DFT results

Si, (Se_Si + S_Si) complex, charge +1, spin 1/2, about C3v symmetry, nucleus: Si with 4 Si at 2.35 to 2.36 Å, 4.62 Å from the atom with the most spin, mean of 3 alike by DFT-HSE06 (remark: probably depends on the cell's size; sensitive to the k-mesh; the isotropic part lacks core polarization) → principal ²⁹Si hyperfine value (smallest in size) -12.8 MHz, principal ²⁹Si hyperfine value (middle in size) -13.0 MHz, principal ²⁹Si hyperfine value (largest in size) -14.1 MHz